Computed values

## yuanjiangite (AuSn)
r2SCAN results
lattice constant a: 4.357 Å
lattice constant c: 5.595 Å
lab value: a = 4.35, c = 5.55 Å (NiAs type (B8))

## trigonal Ni₃Au₂CuSn₆ (P-3m1, No. 164)
PET-OMat-S (machine-learned potential) results
volume: 19 Å³/atom

## triclinic CaCuW₂O₈ (P-1, No. 2), neutral H interstitial, pure-element reservoirs, 36-atom supercell
HSE06 results
remark: doubtful: it includes the strain energy of another functional's geometry
defect formation energy: 0.0 eV

## (110)-oriented tetragonal Ti₅Rh₄Pt surface (P4/mmm, No. 123), t_film = 4.1 Å
PET-OMat-S (machine-learned potential) results
surface energy: 1.9 J/m2

## MoPt3 (I4/mmm)
PET-MAD-S 1.6 (machine-learned potential) results
energy of formation: -0.3 eV/atom

## CsHg2GaSe4 (I222), (001) surface, 4.6 Å film
r2SCAN results
surface energy: 0.1 J/m2

## cubic HfS₂ (Fd-3m, No. 227)
PBEsol results
mean electron mass: 0.26 m_e

## ZrSeTe (P63mc), sheet, 3 layers
rVV10 results
density of states within about 0.2 eV of the Fermi level: 0.259 states/eV per atom

## cubic CoAlSi (F-43m, No. 216), Ga substitutional on Co, site fraction 1/8
HSE12 results
density of states within about 0.4 eV of the Fermi level: 0.361 states/eV per atom

## In2Ga2AlAs5 (I-4m2), (100) surface, 6.2 Å film
HSE06 results
computed band gap: 0.7 eV

## (11-20)-oriented rhombohedral Hf₃RhS₆ surface (R-3, No. 148), t_film = 9.1 Å
r2SCAN results
mean distance to the nearest neighbour: 2.428 Å
distance between the film's outermost nuclei: 9.037 Å
shortest distance between two atoms: 2.349 Å

## (100)-oriented monoclinic AgIBr₂ surface (C2/m, No. 12), t_film = 3.7 Å
HSE06 results
surface energy: 0.0 J/m2

## trigonal Cd₃ZnS₃Te (P3m1, No. 156)
rev-vdW-DF2 results
computed gap between filled and empty levels: 0.000 eV

## monoclinic Li₅AlS₄ (P2₁/m, No. 11)
r2SCAN results
lattice constant a: 6.228 Å
lattice constant b: 7.789 Å
lattice constant c: 6.863 Å

## TiMo3S5Se3 (Cm), N substituting for Se (site 2 of 3), 1 in 6
r²SCAN+rVV10 results
substitution energy: 1.4 eV

## tetragonal MnGa₂O₄ (I-4, No. 82), neutral vacant Ga site (site 1 of 2), cell size N_atoms = 35
r²SCAN+rVV10 results
net spin moment of the cell: 22 μB
largest spin moment on one atom: 4.215 μB